DFT results

[transition-state theory on rev-vdW-DF2//r2SCAN+rVV10] amorphous SiO₂ with 4.1 OH/nm², reaction WF6 → WF5* + F* at a full inhibitor layer of acetic acid (bound by AcOH + OH* → C2H3O2* + H2O; 3.4 per nm²), 1.45 nm² cell, gas at 10 Pa (remark: not checked against measurements; one patch of a glass that a learned potential made; the slab has a lower form; with estimated vibrations): log10 of the rate constant of the reaction from the adsorbed state in s⁻¹ (400 °C) = 2.1
[r2SCAN on HSE06 geometries] diamond cubic Si (space group Fd-3m), Ag on Si's site next to interstitial H, charge +1, spin 1/2, about C1 symmetry, nucleus: Si with 4 Si at 2.36 to 2.37 Å, 3.76 Å from the atom with the most spin (remark: the isotropic part lacks core polarization): isotropic ²⁹Si hyperfine coupling a = -21.4 MHz, axial ²⁹Si hyperfine coupling b (A∥ = a + 2b) = -4.51 MHz